DFT results

| crystal | method | nearest-neighbour distance from adsorbate Mo to surface Mo [Å] | smallest bond length between C of the adsorbate and Mo of the surface [Å] | smallest bond length between N of the adsorbate and Mo of the surface [Å] | longest intra-adsorbate C-H bond length [Å] | Mo–N bond distance in the adsorbate [Å] | longest intra-adsorbate C-N bond length [Å] |
|---|---|---|---|---|---|---|---|
| Mo(CH3NCH2) adsorbed on the Mo(321) surface | rev-vdW-DF2 | 2.46 | 2.32 | 2.12 | 1.12 | 2.19 | 1.47 |